Computed values

La₂ThScNi₄ (Pmm2) by r2SCAN => mean surface energy of the equilibrium shape 0.86 J/m², share of the equilibrium shape on its main form of face 44 %, flatness of the equilibrium shape 1.84, elongation of the equilibrium shape 1.07, sphericity of the equilibrium shape 0.85, formation energy of a 5 nm particle -0.183 eV per atom
Sc₂SeS₂ (011) surface (Immm) by r2SCAN => surface energy 0.4 J/m²
ScTa3C3 (Cmcm), (010) surface by PBEsol => surface energy 2.0 J/m²
K₄W₃Mo₃O₂₀ (P2₁/m) by r2SCAN+U+rVV10 => shear modulus 28 GPa, Young's modulus 66 GPa
Ba₃CaS₄ (Cmmm) by r2SCAN+rVV10 => volume 30 Å³ per atom
KSb₄I₁₂Br₇Cl₂₄ (P1) by HSE06 => calculated band gap 1.3 eV
VFeB₆ (Pmmn) by a learned potential, on a structure that the potential relaxed and DFT didn't => volume by a learned potential, on a structure that it relaxed and DFT didn't 7.47 Å³ per atom, formation energy by a learned potential, on a structure that it relaxed and DFT didn't -0.278 eV per atom, energy above rivals by a learned potential, on a structure that it relaxed and DFT didn't 68 meV per atom
thorium disulfide (P6₃/mmc) by HSE06+D3 => net moment 0.0 μB per atom
Fe₇Al (I4/mmm) by r2SCAN => mean energy of a set of vacancies 1.93 eV
PbTi2O6 (C2/m) by r2SCAN+rVV10 => volume 12 Å³ per atom
Nb₄AuC₃ (P6₃/mmc), interstitial He atom by r2SCAN => binding energy of one added He atom -2.42 eV, volume that one added He atom takes up 8.3 Å³, change of the cell's net moment with one He atom added 0.00 μB
Li₁₄MnN₅ (Cmmm) by PBE0 => energy of formation -0.4 eV per atom